Computed values

| Formula | Space group | Case | Method | Remark | Result |
|---|---|---|---|---|---|
| tetragonal (P42/nmc) Hf0.5Zr0.5O2 with Sr on 3.12% of the cation sites and compensating vacancies on 1.56% of the O sites | - | clamped to the polar phase's (001) plane at -1% biaxial strain, in its own lowest orientation, one quasi-random Zr16Hf15SrO63 cell | r²SCAN | not checked against measurements; the tetragonal cell is distorted, and is tetragonal only on average | calculated bandgap energy (counting any defect levels) 4.5 eV |
| the reaction SiI* → I* + Si* on Mo(110) precovered with 16.9 Si per nm² | - | 1.12 nm² cell | rev-vdW-DF2 | the barrier may be too high, as the path starts above the reactants' lowest state; the saddle has no imaginary mode on a rigid slab | length of the breaking Si-I bond in the transition state 2.88 Å; q_ads(TS), net Bader charge -0.03 e; ZPE correction to the forward barrier -0.03 eV |
| interstitial hydrogen in amorphous indium gallium zinc oxide (In:Ga:Zn = 1:1:2) | - | Δμ = 0 relative to ½H₂, EF = CBM, sample 7 with 162 atoms | HSE06 (relaxed in HSE06) | a learned potential made the glass; not checked against measurements; corrected for the glass's own relaxation | defect formation energy at the lowest-energy site, q = +1 -0.93 eV |
| dissociation of adsorbed CF₃ into adsorbed CF₂ and F on Cu(111) | - | - | harmonic transition-state theory on r²SCAN+rVV10//rev-vdW-DF2 | the same calculation in rev-vdW-DF2 missed its lab check on barriers | log₁₀ of the forward rate constant kf (s⁻¹) at 200 °C 9.4; log₁₀ of the forward rate constant kf (s⁻¹) at 300 °C 10.0; log₁₀ of the forward rate constant kf (s⁻¹) at 400 °C 10.5; log10 kb (s⁻¹ per site, unit coverages) at 300 °C 9.9 |
| reaction Ti(N(CH3)2)2(NH3)Cl* → Ti(N(CH3)2)2(HCl)(NH2)* on N/Ti-terminated TiN(100) | - | - | RPBE//rev-vdW-DF2 | the top lies below the separated reactants or products | reaction barrier measured from the adsorbed reactant 1.60 eV |
| Ru(0001), with a quarter layer of O in hcp hollows (2×2) | - | C atom (bonded to 3 H and C) of intact adsorbed EtCOOH, coverage 0.99 per nm² | RPBE ΔSCF on r²SCAN+rVV10 geometries | its lab check passed, but had no case like this; the hole is probably overscreened in this small cell | binding energy of the C 1s photoemission line (zero at the Fermi level, calibrated using one measured line) 285.20 eV |
| bare RuAl(110) | - | Cl atom (bonded to Al and 2 Ru of the surface) of reacted SiH3Cl (split into SiH (on Ru), 2 × H (on Ru) and Cl (on Al and Ru)), coverage 1.00 per nm² | r²SCAN ΔSCF on r²SCAN+rVV10 geometries | its lab check passed, but had no case like this; other products may be lower | binding energy of the Cl 2p3/2 photoemission line (zero at the Fermi level, calibrated using one measured line) 198.86 eV |
| the aqueous oxidation of the Si-C bond of Si(OH)3-CH2SiH3 (a cluster model of SiC or SiCO) by peracetic acid | - | 3 further explicit waters, etchant at 1 mol/L, multistep oxidation | ωB97M-V/SMD//B3LYP-D4 | this method missed its lab check; probably too high, as this functional overestimates saddles with a long O-O bond | Gibbs free energy barrier at 25 °C (largest rise from the reactants or any preceding minimum) 155.6 kJ mol⁻¹; log10 of the pseudo-first-order Eyring rate constant per bond in s⁻¹ at 25 °C and 1 mol/L etchant -14.5; log_10 of the per-bond second-order Eyring rate constant (M⁻¹ s⁻¹) at 25 °C in the dilute limit -14.5 |
| monoclinic ZrO₂ | - | Vac_O, charge +1, spin 1/2, on the O site with 3 Zr at a mean 2.09 Å, about C1 symmetry, nucleus: Zr with 6 O at 2.05 to 2.17 Å, 4.15 Å from the atom with the most spin | PBEsol on HSE06 geometries | - | net unpaired spin inside the atomic Voronoi polyhedron 0.175 electrons |
| OH-terminated α-cristobalite SiO₂(101) with 4.9 single Si-OH groups per nm² | - | loss peak (mostly the O-H stretch of weakly hydrogen-bonded OH bonded to Si) in the infrared difference spectrum (after less before, reacting groups only, field normal to the surface, 20 cm-1 line width) of the step O-H* + Si(nPr)Cl3 → O-Si(nPr)Cl2* + HCl, slab model with a cell area of 1.6 nm² | r²SCAN+rVV10 | such values missed their lab check in r2SCAN+rVV10; the product may have lower forms | harmonic normal-mode frequency 3697 cm⁻¹ |
| gas-phase reaction SeH(NCO) → Se + HNCO | - | - | transition-state theory on ωB97M(2)//PBE0-D3(BJ) | not checked against measurements; the products need a change of spin | lg(k∞/s⁻¹) at T = 200 °C -6.7; lg(k∞/s⁻¹) at T = 300 °C -3.2; lg(k∞/s⁻¹) at T = 400 °C -0.7 |
| p(2×2) asymmetric-dimer reconstruction of clean Si(100) | - | C atom (bonded to 2 H, N and C; one of 2 alike) of intact adsorbed HNEt2, adsorbed at a surface density of 0.85 × 10¹⁴ per cm² | PBEsol ΔSCF on r²SCAN+rVV10 geometries | - | C 1s XPS peak position on a binding-energy scale zeroed at the adsorbate-free surface's vacuum level and calibrated with one measured line 291.40 eV |
| amorphous InGaZnO₄ cooled from the melt at 270 K/ps | - | Zn atom (bonded to 3 O at 1.90 to 1.97 Å), quenched, defect-free, sample ID 8 | r²SCAN with semicore states | such values missed their lab check; a learned potential made the glass | ⁶⁷Zn quadrupolar coupling constant C_Q 48.2 MHz |
| gas-phase reaction Fe(acac)3 → Fe(acac)2 + acac | - | acac: acetylacetonato | ωB97M-V//PBE0-D3(BJ) | not checked against measurements; a ground state's spin is unsure | bond dissociation enthalpy, ΔH_298 201.7 kJ mol⁻¹; ΔGr at 298 K and 1 bar 143 kJ mol⁻¹; ΔGr at 500 K and 1 bar 101 kJ mol⁻¹; ΔGr at 700 K and 1 bar 59 kJ mol⁻¹ |
| SiOC(CH3)(CHC(CH3)(O)) adsorbed on Rh(211) | - | - | rev-vdW-DF2 | - | Bader charge on the adsorbate (net) 0.30 e; work function change upon adsorption at one adsorbate per 1.07 nm² -0.39 eV; top harmonic vibrational frequency of the adsorbed species 3051 cm⁻¹ |
| bare NiSi(010), in the setting Pnma, whose b is the shortest axis | - | surface Si atom (bonded to 4 Ni and Si, and to C of the adsorbate; 0.2 Å above the adsorbate-free surface's top heavy atom; one of 3 alike) beside intact adsorbed aniline, coverage 0.89 per nm² | PBEsol ΔSCF on r²SCAN+rVV10 geometries | its lab check passed, but had no case like this; the thin slab distorts; the surface is metastable, as it has a lower form | binding energy of the Si 2p3/2 photoemission line (zero at the Fermi level, calibrated using one measured line) 99.61 eV; EB(Si 2p3/2) − EB(substrate Si 2p3/2) -0.16 eV |
| neutral Sc atom interacting with a neutral Fe atom in vacuum | - | lowest-energy state found, with respect to the isolated atoms | scalar-relativistic LDA | not checked against measurements | interaction energy ΔE_int at 1.1 Å 25.16 eV; interaction energy ΔE_int at 1.2 Å 11.33 eV; interaction energy ΔE_int at 1.3 Å 3.202 eV; interaction energy ΔE_int at 1.4 Å -1.237 eV; interaction energy ΔE_int at 1.5 Å -3.390 eV; interaction energy ΔE_int at 1.6 Å -4.189 eV |
| beta-Ga₂O₃ | - | Re_Ga, ground-state structure at each charge state q | HSE06 | not checked against measurements | relaxation volume in charge state +1 with the Fermi level at the valence band maximum 4.6 Å3; Ω_rel for q = +1 with EF at the conduction-band minimum 12.0 Å3 |
| initially bare GaAs(110), after adsorbing 5.9 Cl per nm² | - | removal of one surface atom as GaCl3(g), 1.35 nm² cell | HSE06//r²SCAN+rVV10 | not checked against measurements; a rebuilt layer, which a real surface needn't reach; an upper bound | energy cost of removal at the easiest site found, with any ligands abstracted from the surface 3.22 eV |
| gas-phase reaction HfCp2Cl2 + SiF(OH)(OSiH3)2 → Hf(OSiF(OSiH3)2)CpCl2 + CpH | - | second reactant: a molecular model of a silanol beside a fluoride; surface modeled: silica | transition-state theory with Eckart tunneling on ωB97M-V//ωB97X-D3(BJ) | not checked against measurements | base-10 logarithm of the limiting high-pressure rate constant k∞ in cm³ molecule⁻¹ s⁻¹ at 100 °C -23.6; base-10 logarithm of the limiting high-pressure rate constant k∞ in cm³ molecule⁻¹ s⁻¹ at 200 °C -22.5; base-10 logarithm of the limiting high-pressure rate constant k∞ in cm³ molecule⁻¹ s⁻¹ at 300 °C -21.6; base-10 logarithm of the limiting high-pressure rate constant k∞ in cm³ molecule⁻¹ s⁻¹ at 400 °C -21.0 |
| the gas-phase dissociation MoF5(NHMe)⁻ → MoF5 + NHMe⁻ | - | - | ωB97M-V//ωB97X-D3(BJ) | not checked against measurements | 0 K dissociation energy 5.20 eV |
| amorphous In-Ga-Zn-O (In:Ga:Zn = 3:1:2) | - | Zn atom (bonded to 5 O; 3.94 Å from the defect) at an O vacancy (charge 0; the missing O was bonded to 2 In and 1 Ga; nearest metals In at 1.5 Å, In at 1.6 Å, Ga at 2.9 Å, Ga at 3.1 Å and In at 3.4 Å) | HSE06 on r²SCAN geometries | such values missed their lab check; a learned potential made the glass; it may ionize in a larger cell; includes a lasting rearrangement of the glass | ⁶⁷Zn quadrupolar coupling constant C_Q 27.2 MHz |
| rutile GeO2 | P42/mnm | N on O's site next to a vacancy of O, in its lowest form at each charge | DD-r²SCAN | its two charges lie on unlike sites or axes; not checked against measurements | (+1/−1) transition level above the valence band 3.84 eV; pressure coefficient of ε(+1/-1) − EV 1 meV/GPa; pressure coefficient of the depth of the (+1/-1) charge transition level below the conduction band edge 51 meV/GPa |
| gaseous tris(methylcyclopentadienyl)yttrium (Y(MeCp)3) | - | C atom (bonded to 3 C and Y; one of 3 alike), isolated-molecule calculation | PBEsol ΔSCF on r²SCAN+rVV10 geometries | its lab check passed, but lacked some of these elements | C 1s ionization potential (IP, relative to vacuum, aligned to one experimental line) 289.87 eV; ΔEB(C 1s) relative to C bound to 4 H in CH₄(g) -0.97 eV |